According to r²SCAN+rVV10, a (100)-oriented surface of Ag3Te2S (space group Cmcm) has an E_vac − EF of 5.39 eV.
According to Meep, on r²SCAN, LiBa2Ag3Bi4 (space group P-4m2) has an extinction ratio of the wire grid at 365 nm of 27.1 dB and a WGP transmission T (λ = 365 nm) of 65 %.
According to DFT-r2SCAN, a (211)-oriented surface of InS (space group I4/mmm) has an ionization potential (IP) of 5.23 eV.
At the r²SCAN+U level, Sr3CuFe2O8 (space group Pmm2) shows a theoretical density of 5.53 g/cm3, a ΔE vs. competing phases of 22 meV atom⁻¹ and a D(EF) of 0.10 per eV per atom.
According to DFT-r2SCAN, ZrRhCu (space group P4/nmm) has a theoretical density of 8.87 g/cm3, a ΔE vs. competing phases of 125 meV atom⁻¹, a cohesive energy of 5.46 eV/atom and a D(EF) of 0.55 per eV per atom.
According to Boltzmann equation in r²SCAN, Mg2GaSbN4 (space group Pc) (temperature: 300, grain: 20) has an average κL at 300 K (BTE, r2SCAN) of 49.97 W/m-K, a lattice thermal conductivity along the least conductive direction at 300 K (BTE, r2SCAN) of 47.79 W/m-K, a ratio of largest to smallest principal lattice thermal conductivity at 300 K from the phonon Boltzmann equation at the r²SCAN level of 1.11, a mean ratio of phonon line width to phonon frequency at 300 K (DFT-BTE, r2SCAN) of 0.45 %, a relative coherence contribution to the lattice thermal conductivity at 300 K (BTE, r2SCAN) of 0.27 % and an average lattice thermal conductivity at 300 K for a grain size of 20 nm (r2SCAN) of 6.49 W/m-K.
At the HSE06 with independent particles level, stannite Cu2CdSiTe4 (space group I-42m) shows an electronic dielectric constant ε∞ (HSE06, IPA) of 8.65 and a linear absorption coefficient at a wavelength of 248 nm from HSE06 hybrid-functional bands of 100.16 per μm.
According to r²SCAN+rVV10, a (20-1)-oriented surface of Ag3Pb2Cl7 (space group Cm) has a surface energy per unit area of 0.36 J/m2.